First-principles data

Formula & Symmetry & Case & Method & Remark & Result & experimental value \\
\hline
O$_{4}$V$_{2}$Zn & R3m, No. 160 & - & DFT-PBEsol & - & DOS within ~0.4 eV of E$_{F}$ 0.523 states/eV per atom; spin polarization P close to the Fermi level 84.10 %; largest local spin magnetic moment μ$_{spin}$ 1.593 Bohr magnetons & O4V2Zn (Fd-3m): ordered moment = 0.8 μB (for V) \\
Co$_{2}$P$_{2}$Ti & P$\bar{3}$m1, No. 164 & - & LAK & - & DOS within ~0.4 eV of E$_{F}$ 0.669 states/eV per atom & - \\
Mg$_{4}$STe$_{3}$ & Pmn2$_{1}$, No. 31 & substitutional gallium impurity at the magnesium site (site 3 of 3), on 1 of 16 sublattice sites & TM & - & net spin magnetisation per cell 0.992 Bohr magnetons; largest local spin magnetic moment μ$_{spin}$ 0.242 Bohr magnetons & - \\
AlAu$_{2}$ & Cmc2$_{1}$, No. 36 & neutral vacant gold site (10-fold site), calculated in a cell of 36 atoms & DFT-HSE06 & - & DOS within ~0.4 eV of E$_{F}$ 0.262 states/eV per atom & - \\
Ti2Ir2In & P4/mbm & neutral In-on-Ir antisite, 40-atom cell, from the pure elements & optB88-vdW & doubtful: it includes the strain energy of another functional's geometry & ΔE$_{f}$ 1.82 eV & - \\
LiNbO3-type MgO$_{3}$Ti & R3c, No. 161 & substitutional iron impurity at the magnesium site, on 1 of 8 sublattice sites & DFT-r2SCAN & - & substitutional energy 3.55 eV & - \\
Sc4SnBiN2 & P-6m2 & neutral Sc-on-Bi antisite, 32-atom cell, from the pure elements & SevenNet-l3i5 (machine-learned potential) & - & ΔE$_{f}$ 0.73 eV & - \\
Pd3Au & I4/mmm & (100) surface, 5.9 Å film & DFT-r2SCAN & - & surface energy γ 1.64 J/m2 & - \\
Pt4Ag5 & I4/mmm & - & DFT-r2SCAN & - & DOS within ~0.4 eV of E$_{F}$ 0.628 states/eV per atom & - \\
AsCo$_{5}$Cr & P4/mmm, No. 123 & neutral antisite chromium on the arsenic sublattice, calculated in a cell of 28 atoms & MS0 & doubtful & DOS within ~0.4 eV of E$_{F}$ 0.463 states/eV per atom; spin polarization P close to the Fermi level -14.54 %; net spin magnetisation per cell 12.8 Bohr magnetons; largest local spin magnetic moment μ$_{spin}$ 2.428 Bohr magnetons & - \\
Ca$_{2}$Mn$_{2}$NP$_{2}$ & C2/m, No. 12 & (010) surface, t$_{film}$ = 7.4 Å & DFT-PBEsol & - & avg. NN distance r$_{NN}$ 2.082 angstrom; film thickness t from the outermost nuclear positions 5.655 angstrom; shortest interatomic contact 1.728 angstrom & - \\
CaTi2WO8 & C2/m & (100) surface, 3.5 Å film & DFT-HSE06 & - & calculated bandgap energy 1.75 eV & - \\
Cs$_{2}$F$_{4}$O$_{2}$Os & I4/mmm, No. 139 & substitutional nitrogen impurity at the oxygen site, on 1 of 8 sublattice sites & DFT-r2SCAN & - & a 6.516 angstrom; cell length c 8.847 angstrom; mean shortest interatomic distance from the doping site 1.719 angstrom; relative change in mean atomic volume 0.699 % & - \\
Ti2TaAl3 & Cmmm & neutral Al vacancy (next to 4 Al, 4 Ta and 4 Ti), 36-atom cell, from the pure elements & r²SCAN+D3(BJ) & doubtful: it includes the strain energy of another functional's geometry & ΔE$_{f}$ 3.33 eV & - \\
AlLaO$_{6}$Ru$_{2}$ & Pmn2$_{1}$, No. 31 & - & DFT-r2SCAN & - & DOS within ~0.4 eV of E$_{F}$ 0.586 states/eV per atom & - \\
KNbO3 & Amm2 & neutral F interstitial, 30-atom cell, from the pure elements & r²SCAN+D3(BJ) & - & ΔE$_{f}$ 0.53 eV & - \\
CaMg$_{4}$O$_{6}$Sr & C2/m, No. 12 & - & DFT-r2SCAN & - & Sr–neighbour distance averaged over the 8 closest atoms 2.641 angstrom; Ca–neighbour distance averaged over the 8 closest atoms 2.630 angstrom & - \\
AsO$_{5}$Ta & P4/n, No. 85 & (100) surface, t$_{film}$ = 13.3 Å & DFT-r2SCAN & - & ionization potential 8.23 eV & - \\
fergusonite LaNbO4 & C2/c & Se substituting for Nb, 1 in 4 & DFT-PBEsol & - & calculated occupied-unoccupied gap 0.584 eV & - \\
AuCaInMg & C2/m, No. 12 & (110) surface, t$_{film}$ = 12.4 Å & HSE12s+SOC & doubtful: it includes the strain energy of another functional's geometry & surface energy γ 0.96 J/m2 & - \\
BaF$_{12}$Rh$_{2}$ & P$\bar{1}$, No. 2 & - & HSE06+D3(BJ) & - & calculated largest E$_{g}$ near the Fermi energy 2.183 eV; calculated occupied-unoccupied gap 1.994 eV; largest local spin magnetic moment μ$_{spin}$ 1.135 Bohr magnetons & - \\
Zr6NbRh5 & C2/m & Mn substituting for Zr (next to 2 Nb and 6 Rh), 1 in 12 & AM05 & doubtful: it includes the strain energy of another functional's geometry & substitutional energy 1.40 eV & - \\
BaF$_{6}$MnZn & P312, No. 149 & neutral interstitial xenon atom, 27-atom host supercell, chemical potentials taken from the elemental phases & WC & doubtful: it includes the strain energy of another functional's geometry & ΔE$_{f}$ 2.21 eV & - \\
Nb$_{2}$Si & I4/mcm, No. 140 & (100) surface, t$_{film}$ = 6.1 Å & MVS & - & calculated bandgap energy 0.00 eV & - \\
AgNa$_{2}$O$_{4}$P & I$\bar{4}$2m, No. 121 & - & BLYP & - & hole effective mass m$_{h}$* harmonically averaged over directions 1.711 m_0 & - \\
SrZnC2O6 & R-3 & - & DFT-HSE06 & - & enthalpy of formation -1.94 eV atom⁻¹ & - \\
Ge$_{3}$MoPd$_{2}$ & Pmc2$_{1}$, No. 26 & neutral antisite molybdenum on the germanium sublattice (next to 2 Ge, 1 Mo and 5 Pd), 24-atom host supercell, chemical potentials taken from the elemental phases & PET-MAD-S 1.6 (machine-learned potential) & - & ΔE$_{f}$ 2.54 eV & - \\
Zr2PdAu3 & P4mm & neutral Zr-on-Au antisite (next to 5 Au and 5 Zr), 24-atom cell, from the pure elements & WC & doubtful: it includes the strain energy of another functional's geometry & ΔE$_{f}$ 1.92 eV & - \\
HLuTe & P$\bar{6}$m2, No. 187 & - & DFT-r2SCAN & - & calculated bandgap energy 1.85 eV & - \\
Cd$_{2}$O$_{5}$Zn$_{3}$ & Imm2, No. 44 & substitutional lanthanum impurity at the cadmium site, on 1 of 6 sublattice sites & DFT-r2SCAN & doubtful & substitutional energy -4.52 eV & - \\
Au$_{3}$Zn$_{13}$ & Amm2, No. 38 & neutral vacant zinc site (site 3 of 7), calculated in a cell of 32 atoms & DFT-r2SCAN & doubtful & DOS within ~0.4 eV of E$_{F}$ 0.239 states/eV per atom & - \\
Zr5Ru4Cu & P4/mmm & (110) surface, 9.1 Å film & DFT-HSE06 & - & DOS within ~0.2 eV of E$_{F}$ 0.614 states/eV per atom & - \\